DFT results

[DD-r2SCAN] 4H-SiC (space group P63mc), vanadium (V, which isn't a vacancy) on Si's site, on the quasi-cubic site of Si, net spin 1 μB at charge 0 and 2 μB at charge -1 (remark: such values missed their lab check): relaxation energy in charge state 0, from the equilibrium geometry of charge state -1 = 0.38 eV, electron–phonon coupling strength (Huang–Rhys factor) in charge state 0, from the geometry of charge state -1 = 4.3, effective vibrational quantum ħΩ at charge 0 along the generalized coordinate Q between charge states 0 and -1 = 82 meV, relaxation energy in charge state -1, from the equilibrium geometry of charge state 0 = 0.38 eV, electron–phonon coupling strength (Huang–Rhys factor) in charge state -1, from the geometry of charge state 0 = 4.4, effective vibrational quantum ħΩ at charge -1 along the generalized coordinate Q between charge states 0 and -1 = 81 meV
[rev-vdW-DF2//r2SCAN+rVV10] butanal adsorbed on amorphous SiO2 with 4.1 OH per nm², coverage 0.69 per nm², reacted: its O on 1 Si, 1 of its C on 1 O, inserted into a surface bond, and in the surface 1 Si-O bond opened (remark: the same calculation in r2SCAN+rVV10 missed its lab check; one small patch, and a learned potential made the glass; the surface is metastable, as it has a lower form; other products may be lower): reactive adsorption energy from the gas (negative if exothermic) = -1.39 eV
[DFT (r2SCAN)] Co substituted for Al at the (211) twin boundary of θ-phase CuAl2, substituting on the most compressed Al site, one solute atom per 0.74 nm² (remark: not checked against measurements): ΔE_seg from a substitutional site in bulk CuAl2 (negative = attractive) = -0.72 eV
[CCSD(T)//ωB97X-D3(BJ)] dissociative electron attachment to gas-phase WF2(NH2) producing WF2⁻ and NH2 (remark: not checked against measurements; a ground state's spin is unsure): 0 K thermochemical threshold energy = 2.72 eV
[DD-PBE0 on HSE06 geometries] Si, point defect Tc_i, charge 0, spin 1/2, about D2d symmetry, nucleus: Tc with 10 Si at 2.43 to 2.74 Å, part of the defect and with the most spin (remark: not checked against measurements; sensitive to the k-mesh; rough, as it's sensitive to the k-mesh): quadrupole coupling eQVzz/h of ⁹⁹Tc = -17.3 MHz
[transition-state theory on RPBE//r2SCAN+rVV10] bixbyite-structure In2O3(111) surface hydroxylated with 3.4 bridge-bonded OH per nm², reaction O-InMe2* + H2O → O-InMe(OH)* + CH4 (co-reactant's ligand exchange; following O-H* + InMe3 → O-InMe2* + CH4; the grafted In is bonded to one O and one OH of the surface), 1.78 nm² cell (remark: r2SCAN+rVV10 missed its lab check on barriers; a higher saddle may lie on the way; the barrier may be largely the molecule's release from another site): log k (base 10, s⁻¹) referenced to the adsorbed state, T = 400 °C = 4.5
[scalar-relativistic ωB97M-V] neutral H atom interacting with a neutral Pb atom in vacuum, lowest electronic state found, head-on collision, by centre-of-mass energy (remark: not checked against measurements): turning-point distance for a collision energy of 300 eV = 0.3871 Å, turning-point distance for a collision energy of 1000 eV = 0.2305 Å, turning-point distance for a collision energy of 3000 eV = 0.1341 Å
[HISS] oxygen vacancy in 1:3:6 amorphous In-Ga-Zn oxide (In:Ga:Zn cation ratio), 154-atom sample no. 4 (remark: a learned potential made the glass; not checked against measurements; corrected for the glass's own relaxation): long-range diffusion barrier relative to the most stable site, q = +2 = 1.46 eV